Simulation summary

Task: estimate the HSE result for Re_Mo in free-standing monolayer MoSi2N4 (remark: such sites, shapes and spins missed their lab check).
Answer: total magnetic moment (spin only) in charge state +1 0.0 μB, separation between the Re atom and its closest neighbour, N, for q = +1 2.05 Å and Re Bader charge, charge state +1 1.72 e

Task: estimate the HSE result for Zn_Sn in free-standing monolayer 1T-SnS2 (remark: such sites, shapes and spins missed their lab check).
Answer: total magnetic moment (spin only) in charge state +2 0.0 μB, separation between the Zn atom and its closest neighbour, S, for q = +2 2.29 Å, Zn Bader charge, charge state +2 0.96 e, total magnetic moment (spin only) in charge state +1 1 μB, separation between the Zn atom and its closest neighbour, S, for q = +1 2.32 Å and Zn Bader charge, charge state +1 0.97 e

Task: estimate the HSE result for a Ga dangling bond (backed by two As and one O) with Mg in place of the Ga near the interface of Al2O3 on Ga-terminated GaAs(001) (0.7 Å into the GaAs from interface 1, the upper cation-terminated (001) face of GaAs against Al2O3) (remark: one site in one model; the defect moves or rebonds away from this site).
Answer: total spin magnetization in charge state 0 0.00 μB, shortest bond length of the Mg atom, to O, charge state 0 1.953 Å and IAO-based partial atomic charge on Mg at total charge 0 1.61 e

Q: What does HSE give for O vacancy with 2 added H atoms near the amorphous HfO2/amorphous In3GaZn2O8 interface (distance from interface 2 into the amorphous HfO2: 0.0 Å) (remark: one site in one model)?
A: The total spin magnetization in charge state 0 is 0.00 μB.

Task: estimate the HSE result for N on S's site beside N on S's site in the same plane in free-standing monolayer 2H-WS2 (remark: such sites, shapes and spins missed their lab check).
Answer: total magnetic moment (spin only) in charge state +1 1 μB, total magnetic moment (spin only) in charge state 0 0.0 μB, total magnetic moment (spin only) in charge state -1 1 μB and total magnetic moment (spin only) in charge state -2 0.0 μB

Task: estimate the HSE result for an O vacancy near the interface of Hf0.5Zr0.5O2/SiO2 on the (001) surface of Si (SiO2 side of interface 1 between the upper Si(001) surface and amorphous SiO2, depth 2.2 Å, site coordinated to 2 Si) (remark: one site in one model).
Answer: total spin magnetization in charge state +2 0.00 μB and smallest Si-Si interatomic distance across the vacant site (charge state +2) 4.00 Å

Task: estimate the HSE result for interstitial S inside the layer in free-standing monolayer MoS2 (2H) under 4% biaxial tension (remark: the same atoms are lower as another defect; the spin is unsure; may be a broken-symmetry spin state; such sites, shapes and spins missed their lab check).
Answer: total magnetic moment (spin only) in charge state -1 1 μB

Q: What does HSE give for a Ga dangling bond (backed by three N) with added OH near the interface of Al2SiO5 on GaN(0001) (0.8 Å inside GaN from interface 1, Al2SiO5/GaN on the (0001) Ga face) (remark: one site in one model; the passivant also bonds to other atoms)?
A: The total spin magnetization in charge state 0 is 0.00 μB.